Computed values

[SevenNet-l3i5 (machine-learned potential)] Lu₃AlO (lutetium aluminum oxide) in Pm3̄m, #221: volume = 19.4 Å³ per atom
[HSE06] Ca₂Sn₂AsP in P4mm, #99: volume = 26.5 Å³ per atom
[PBEsol] CuPtCo₂O₄ (copper platinum cobalt oxide) in P2/c, #13, 2 + 2 superlattice: volume = 9.9 Å³ per atom
[r²SCAN] YLuTa₂N₄ (yttrium lutetium tantalum nitride) in P6̄m2, #187, 2 + 2 superlattice: volume = 11.9 Å³ per atom